SiH2I adsorbed on Si-terminated IrSi(011) (axes b < a < c) precovered with 2.5 CH2CHCH2 per nm², surface cell area 1.57 nm² by rev-vdW-DF2 => net atoms-in-molecules (AIM) charge of the adsorbate 0.46 e, work function shift upon adsorption 0.13 eV, highest-frequency harmonic mode of the adsorbate 2107 cm⁻¹
gas-phase conversion of Mo(OH)Cl$_4$ to Mo(OH)$_2$Cl$_3$ via protonolysis by H$_2$O with release of HCl by ωB97M-V//ωB97X-D3(BJ) => Eckart tunnelling factor κ at 100 °C for the highest TS 1.3, Eckart tunnelling factor κ at 200 °C for the highest TS 1.2, Eckart tunnelling factor κ at 300 °C for the highest TS 1.1, Eckart tunnelling factor κ at 400 °C for the highest TS 1.1
free-OH-terminated a-SiO$_2$ with 5.5 HF/nm² adsorbed (rearranged structure), 1.45 nm² surface cell by HSE06//r²SCAN+rVV10 (remark: a rebuilt layer, which a real surface needn't reach; one patch of a glass that a learned potential made) => vacuum level shift relative to the unmodified surface, referenced to the electrostatic potential deep in the slab 0.58 eV
beta-Ga2O3 in C2/m, K on Ga's site, on the Ga site with 4 O neighbours at a mean 1.84 Å, net spin 4 μB at charge +2 and 3 μB at charge +1, in a metastable form at charge +1 by r2SCAN (remark: the same atoms are lower as another defect; the spin is unsure; one charge would lose its carrier to a band; from an extrapolated curve; such barriers missed their lab check, and real ones can be far lower) => classical activation energy for electron capture at charge +2, from the CC diagram 2.41 eV, Marcus electron-capture barrier, q = +2 2.35 eV
the reaction H2* + Cl* → HCl* + H* on Mo(321) precovered with 7.2 Cl per nm², 1.11 nm² cell by harmonic transition-state theory on RPBE//rev-vdW-DF2 (remark: the barrier may be too high, as the path starts above the reactants' lowest state) => 200 °C forward rate constant per site at unit coverages, log10(k/s⁻¹) -5.5, 300 °C forward rate constant per site at unit coverages, log10(k/s⁻¹) -2.3, 400 °C forward rate constant per site at unit coverages, log10(k/s⁻¹) -0.1, log10 k$_b$ (s⁻¹ per site, unit coverages) at 300 °C 4.0
antipolar orthorhombic (Pbca) Hf$_{0.5}$Zr$_{0.5}$O$_2$ co-doped with 6.25 cat.% Al and 6.25 cat.% Ta, in-plane cell vectors of the polar phase's (001) plane scaled by 0% biaxial strain, own orientation of lowest energy, one special quasi-random Hf$_{14}$Zr$_{14}$Al$_2$Ta$_2$O$_{64}$ cell by LDA (remark: not checked against measurements) => total energy relative to the ferroelectric orthorhombic (Pca2_1) film 4.9 meV per formula unit
the reaction SiH3CH3* → CH3* + SiH3* on Si-terminated MnP-type RhSi(011) (axes b < a < c) precovered with 8.8 Cl per nm², 1.58 nm² cell by harmonic transition-state theory on r²SCAN+rVV10//rev-vdW-DF2 (remark: the same calculation in rev-vdW-DF2 missed its lab check on clean surfaces' barriers; the saddle has no imaginary mode on a rigid slab) => log10 k$_b$ (s⁻¹ per site, unit coverages) at 300 °C 1.5, base-10 logarithm of the reaction probability per incident gas molecule at 300 °C, if not blocked by the layer -8.9
product complex of the gas-phase ligand exchange V(N(CH3)2)4 + AlH3 → VH(N(CH3)2)3 + AlH2(N(CH3)2), multiplicity: doublet by ωB97X-D3(BJ) => molar entropy at 298 K and 1 bar referenced to the isolated reactants -174.6 J/(mol K), additional inter-reactant N–Al bond distance 1.91 angstrom, N-Al Mayer bond order (extra bond between the reactants) 0.67, sum of Hirshfeld atomic charges Σq over the fragment from reactant 1 0.17 e, N$_α$ − N$_β$ on the first reactant fragment 1.01
a free-standing (001) film of 6 cation layers cut from antipolar orthorhombic (Pbca) HfO2, indexed on a 10.0 × 5.2 × 5.0 Å cell, bare, doped with 1 Al for Hf and 1 interstitial H per 52 Å² cell, dopants in the second cation layer by r²SCAN+rVV10 (remark: not checked against measurements; includes a lasting rearrangement of the host; includes a move of the H to the surface; the k-mesh can miss a band edge) => ionisation potential of the dopant-side surface 6.07 eV, E$_{vac}$ − E$_{VBM}$ at the far surface 7.09 eV, dopant-side electron affinity 2.03 eV, EA (far face) 3.05 eV, calculated electronic band gap (counting any surface states) 4.0 eV
a parallel bilayer of MgBr2 on SnSe2 in AbC BcA stacking, sites lettered from the bottom, anions in capitals, strained to a common lattice by rev-vdW-DF2 with spin-orbit coupling (remark: not checked against measurements) => valence band maximum at the Γ point with respect to the top-surface vacuum level -5.967 eV, contribution of layer 1 from the bottom to the valence band maximum 100 %, contribution of layer 2 from the bottom to the valence band maximum 0.00 %, M-valley conduction band edge E$_c$ relative to the vacuum level on the upper side -5.339 eV, contribution of layer 1 from the bottom to the conduction band minimum 99 %, contribution of layer 2 from the bottom to the conduction band minimum 1 %
Ge-doped Σ3 (112)[1-10] symmetric tilt grain boundary of fcc Ir, 1 solute atom per 0.72 nm² by r2SCAN (remark: not checked against measurements) => energy change on moving the solute from a substitutional site in bulk Ir to its most stable site on either fracture surface -2.58 eV
otherwise clean (110)-oriented AlAs surface, reaction Al(CH3)2* → AlCH3* + CH3* (decomposition of an adsorbed fragment; the group's CH3 moves to a surface Al atom that is bonded to its site, and its Al atom bonds to a surface As atom that is two bonds from its site) at two bonded surface atoms (Al-CH3 and As-Al(CH3)2), 1.36 nm² surface cell by r²SCAN+rVV10 (remark: the surface rearranged as it relaxed) => d_C-Al (new bond, final state) 1.96 angstrom, d_Al-As (new bond, final state) 2.57 angstrom